Calculated properties

Within PET-MAD-S 1.6 (machine-learned potential), HfMoS₂TeSe (Imm2) is found to have a VRH shear modulus G of 16.62 GPa, an E_VRH of 44.35 GPa, a Γ-point frequency of the computational cell's topmost phonon branch of 381.5 cm^-1, a ΔE_mix vs. Imm2 Hf₂S₂TeSe and Imm2 Mo₂S₂TeSe of 99.54 meV per atom, a ν (Hill average) of 0.334 and a longitudinal acoustic velocity (polycrystalline average) of 3.202 km/s.

Within PET-OMAD-S (machine-learned potential), TiNb₂Mo₅ (I4/mmm) is found to have a VRH shear modulus G of 58.38 GPa, an E_VRH of 160.2 GPa, a Γ-point frequency of the computational cell's topmost phonon branch of 276.5 cm^-1, a ΔE_mix vs. Im3̄m Ti₃Mo₅ and Im3̄m Nb₃Mo₅ of -6.017 meV per atom, a ν (Hill average) of 0.372 and a longitudinal acoustic velocity (polycrystalline average) of 5.518 km/s.